Simulation summary

ωB97M-V//ωB97X-D3(BJ) run on the gas-phase dissociative ionization e⁻ + FeCl2(CO)4 → FeCl(CO)4⁺ + Cl + 2 e⁻ (remark: not checked against measurements; a ground state's spin is unsure) finished: minimum energy thermochemically required for the reaction at 0 K = 10.68 eV